Simulation summary

AM05 gives BaSr2In4O9 in R32 (remark: doubtful: it includes the strain energy of another functional's geometry) a formation energy of -2.0 eV/atom. DFT-PBEsol gives Sc4SiGeS2 in No. 119 a formation energy of -1.4 eV/atom. LDA+SOC gives HfZrCSe in No. 186 (remark: doubtful: it includes the strain energy of another functional's geometry) a formation energy of -1.3 eV/atom. DFT-r2SCAN gives Cd3PbS4 in Pm-3m a formation energy of -0.7 eV/atom. RPA@r2SCAN gives MoPt2Al in No. 123 a formation energy of -0.6 eV/atom. r2SCAN+D3(BJ)-ATM predicts that Ba2Sr2AsSbBr2 in No. 10 has a formation energy of -1.9 eV/atom. optPBE-vdW gives Ca2Ga2Se5 in P-3m1 a formation energy of -1.2 eV/atom. BEEF-vdW gives Ga2AlP3 in No. 36 a formation energy of -0.5 eV/atom. RPA@r2SCAN predicts that TiWB2 in No. 38 has a formation energy of -0.8 eV/atom. DFT-r2SCAN gives LiScSeTe in P3m1 a formation energy of -1.6 eV/atom. SevenNet-0 (machine-learned potential) predicts that AlTaO4 in No. 109 has a formation energy of -2.9 eV/atom. optPBE-vdW predicts that ZrTi4NbN6 in No. 156 has a formation energy of -1.7 eV/atom.